We ran HISS on ordered Ta0.5Nb0.5W0.5Mo0.5 in F-43m, cubic and found that its electronic density of states near the Fermi level (within about 0.2 eV) is 0.662 states/eV per atom and its mean Fermi speed is 7.262 10⁵ m/s.
We ran WC on NbRuPdCu in Pmmm, orthorhombic and found that its electronic density of states near the Fermi level (within about 0.2 eV) is 0.270 states/eV per atom and its mean Fermi speed is 4.465 10⁵ m/s.
We ran HSE06+D3(BJ) on SnReS3Se in P3m1, trigonal and found that its electronic density of states near the Fermi level (within about 0.2 eV) is 0.287 states/eV per atom.
We ran DFT (r2SCAN) on WMoCoAl in F-43m, cubic and found that its electronic density of states near the Fermi level (within about 0.2 eV) is 0.174 states/eV per atom and its mean Fermi speed is 3.057 10⁵ m/s.
We ran MVS on WMo2 in P-1, triclinic (-1.5% isotropic strain within the (010) plane) and found that its electronic density of states near the Fermi level (within about 0.2 eV) is 0.516 states/eV per atom.
When Zr2Se in P6_3/mmc, hexagonal (under biaxial strain of +1.5% in the (11-20) plane, other dimensions fixed) is calculated with DFT (r2SCAN), the electronic density of states near the Fermi level (within about 0.2 eV) is 0.531 states/eV per atom, the elastic strain energy is 8.449 meV atom⁻¹ and the avg. in-plane stress (+ = tension) is 3.915 GPa.
We ran HISS on BaRh2P2 in I4/mmm and found that its electronic density of states near the Fermi level (within about 0.2 eV) is 0.378 states/eV per atom.
When InAl3N3As in Pm (at 8 GPa) is calculated with DFT (PBEsol), the electronic density of states near the Fermi level (within about 0.2 eV) is 0.070 states/eV per atom.